Task: estimate the r²SCAN+rVV10 result for ordered Si1.5Ge1.5N4 (space group P-6).
Answer: mean electron effective mass 0.36 m_e

Task: estimate the vdW-DF2 result for barium indium niobate (space group P4/mmm) (+1% biaxial strain in the (001) plane) (remark: doubtful).
Answer: mean electron effective mass 0.47 m_e

Task: estimate the vdW-DF2 result for Ga2Al2SnO8 (space group C2/m) (-1% biaxial strain in the (001) plane).
Answer: mean electron effective mass 0.34 m_e

Q: What does rev-vdW-DF2 give for PbSnSSe (space group Amm2) (-3% uniaxial strain along [100]) (remark: doubtful: the result may have an error that comes from the set-up or the analysis)?
A: The mean electron effective mass is 0.21 m_e.

Q: What does DFT-PBEsol give for a sheet of MoSeTe (+3.6% biaxial strain in its plane)?
A: The mean electron effective mass is 0.47 m_e.

Task: estimate the DFT-r2SCAN result for Hf3Si3N8 (space group P31c).
Answer: mean electron effective mass 1.71 m_e

Task: estimate the DFT-r2SCAN result for cubic SrSnO3 (space group Pm-3m) (at 5 GPa).
Answer: mean electron effective mass 0.24 m_e

Task: estimate the r²SCAN+rVV10 result for cubic perovskite yttrium orthoaluminate.
Answer: mean electron effective mass 0.46 m_e

Q: What does DFT (LDA) give for ordered Na0.75Li0.25S (space group P-3m1) (-2.4% biaxial strain in the (0001) plane)?
A: The mean electron effective mass is 0.48 m_e.

Task: estimate the DFT-PBEsol result for Cs2CdZnO3 (space group Pc) (+2% biaxial strain in the (100) plane).
Answer: mean electron effective mass 0.18 m_e

Q: What does DFT-r2SCAN give for Li8GeO6 (space group P63cm) (+4.5% uniaxial strain along [1-100])?
A: The mean electron effective mass is 0.61 m_e.

Q: What does DFT-PBEsol give for 15R-zinc sulphide (-2.4% uniaxial strain along [11-20])?
A: The mean electron effective mass is 0.17 m_e.
In experiments on unstrained ZnS (phase not stated), the electron mass is 0.28 m_e (300 K).

Task: estimate the DFT-PBEsol result for ordered Ta1.5Nb0.5O5 (space group Pm) (at 15 GPa).
Answer: mean electron effective mass 0.52 m_e

Task: estimate the DFT-r2SCAN result for La2YScO6 (space group Amm2).
Answer: mean electron effective mass 1.03 m_e

Task: estimate the DFT-PBE result for ordered Mg0.5Zn0.5O (space group Pm) (-2.25% biaxial strain in the (001) plane, other dimensions held).
Answer: mean electron effective mass 0.28 m_e

Q: What does DFT (LDA) give for ScAlN2 (space group C2/m) (+4.5% shear strain between [010] and [100])?
A: The mean electron effective mass is 0.33 m_e.

Q: What does WC give for lanthanum tantalate (space group P2/c)?
A: The mean electron effective mass is 1.56 m_e.

Q: What does DFT (LDA) give for HfSi5C6 (space group P3m1)?
A: The mean electron effective mass is 1.04 m_e.

Task: estimate the DFT-PBE result for a freestanding sheet of CdMnCl4 (-2% uniaxial strain in its plane, at right angles to a shortest lattice vector) (remark: doubtful).
Answer: mean electron effective mass 1.85 m_e

Q: What does r²SCAN+D3(BJ) give for ordered GaSe0.75S0.25 (space group P3m1) (remark: doubtful)?
A: The mean electron effective mass is 0.18 m_e.

Q: What does DFT-PBEsol give for TiSiC2 (space group P3m1) (P3m1 order with 38% unlike pairs)?
A: The mean electron effective mass is 1.03 m_e.

Q: What does RPBE give for Ga3Al3P5As (space group P3m1) (+1% biaxial strain in the (0001) plane, other dimensions held)?
A: The mean electron effective mass is 0.16 m_e.

Task: estimate the optB88-vdW result for YLuO3 (space group P-3m1).
Answer: mean electron effective mass 0.84 m_e

Task: estimate the PBE+D3(BJ) result for AlB7N6P2 (space group Cm) (at 1.5 GPa).
Answer: mean electron effective mass 0.65 m_e